First-principles data

h-BN (P63/mmc), C on N's site next to Si on B's site, at the measured lattice, charge 0 by DFT (r2SCAN) -> q_Bader(B) for one atom 3.5 Å from the defect center 2.22 e, q_Bader(N) for one atom 3.7 Å from the defect center -2.22 e